First-principles data

| formula | case | theory | shortest distance from the molecule's N to the surface's W [Å] | shortest distance from the molecule's C to the surface's W [Å] | elongation of the molecule's most stretched C-N bond on adsorption [%] | net Bader charge of the adsorbed molecule [e] |
|---|---|---|---|---|---|---|
| bare W(110) | 1,2,4-triazole adsorbed, 1.13 nm² cell | r2SCAN+rVV10 | 2.11 | 2.38 | 11 | -1.19 |